At the r2SCAN meta-GGA level, silver aluminium sulfide (AgAlS2) in P-4m2, No. 115 shows a unit cell dimension a of 3.730 Å, a c of 6.092 Å, a density ρ of 3.898 g/cc, an average nearest-neighbor distance of 2.344 Å, a shortest S–neighbor distance in the first coordination shell of 2.273 Å and a longest S–X distance (X = first-shell neighbor) of 2.555 Å. Experimentally, AgAlS2 (chalcopyrite, I-42d) has a density of 3.94 g/cm³.